Calculated properties

low-density non-crystalline InGaZnO₄ (mass density 5.24 g/cm³), O atom (bonded to 1 In, 1 Ga and 1 Zn; 3.44 Å from the defect) at an O vacancy holding one H (charge +1; as H on metal; the missing O was bonded to 2 Ga and 2 Zn; nearest metals Ga at 1.8 Å, Ga at 1.9 Å, Zn at 2.6 Å, Zn at 3.3 Å and Zn at 3.6 Å); r²SCAN (remark: not checked against measurements; a learned potential made the glass; without the cell's charged background, about 0.2 eV higher per unit of positive charge; with the core hole its sign may differ); O 1s BE shift (initial state only) vs. mean O BE of the defect-free film -0.23 eV; defect-induced initial-state shift in the O 1s binding energy of the same atom 0.06 eV